[PBE+U] VMn5O8 (C2/m): formation energy = -2.1 eV per atom
[MACE-MPA-0+D3(BJ) (machine-learned potential)] SiGeO4 (P-421m): formation energy = -2.4 eV per atom
[optB86b-vdW] HfGeSi2O8 (Pmmm) (remark: doubtful: it includes the strain energy of another functional's geometry): formation energy = -2.6 eV per atom
[r²SCAN] Cu2MgSiS4 (P-3m1) (remark: doubtful: it includes the strain energy of another functional's geometry): formation energy = -0.5 eV per atom
[rev-vdW-DF2] TiMoSi4 (F222) (remark: doubtful: it includes the strain energy of another functional's geometry): formation energy = -0.5 eV per atom
[LAK] GeC7 (P-43m): formation energy = 0.8 eV per atom
[PBE+D3] InTe (P63/mmc) (remark: doubtful: it includes the strain energy of another functional's geometry): formation energy = -0.3 eV per atom; vs measured: InTe (I4/mcm): formation enthalpy -17.2 kcal/mol (298 K)
[PET-MAD-S 1.6 (machine-learned potential)] AlGaN2 (P4/mmm): formation energy = -0.8 eV per atom
[GGA-PBEsol] SiGe2Sb4 (P21/m): formation energy = 0.3 eV per atom
[MS2] TaPtS2Se2 (C2/m) (remark: doubtful: it includes the strain energy of another functional's geometry): formation energy = -0.5 eV per atom
[optB88-vdW] WS3 (P4/nmm): formation energy = -0.3 eV per atom
[GGA-PBE] NiCu2Al (Cmmm): formation energy = -0.2 eV per atom
[PBE+U] Ba3VMn2O9 (R-3m): formation energy = -2.6 eV per atom
[optB88-vdW] CuIn3 (P63/mmc) (remark: doubtful: it includes the strain energy of another functional's geometry): formation energy = 0.2 eV per atom
[GGA-PBE] α-Cs3Sb2Cl9 (P-3m1): formation energy = -1.5 eV per atom
[r²SCAN] MnFe2PdNi12 (R-3m): formation energy = -0.1 eV per atom